Computed values

Formula	Space group	Case	Method	Result
ScBN2	R3m	-	LDA	V/N 9.5 Å³/atom
PtIrSi2	P2_1/m	-	LDA	density of states within about 0.2 eV of the Fermi energy 0.139 states/eV per atom
ScGaAl2O6	R3	-	PBEsol	calculated direct gap Eg,dir 4.090 eV
LiLa2FeO6	R-3	biaxially strained by +2.4% in the (0001) plane, cell otherwise fixed	PBEsol	magnetization M 0.30 μB per atom